| crystal | case | method | remark | change in adsorbate binding energy from the clean surface (positive = weakened, negative = strengthened) [eV] |
|---|---|---|---|---|
| MoI₄ adsorbed on Si-terminated Mo₃Si(110) precovered with 7.4 Cl per nm² | slab area 1.35 × 10⁻¹⁴ cm² per cell | optB88-vdW//rev-vdW-DF2 | the same calculation in rev-vdW-DF2 missed its lab check on clean surfaces; the layer rearranges into a higher form than its reference, and a lower one may exist; it may split as it lands; it binds differently on the clean surface | 2.71 |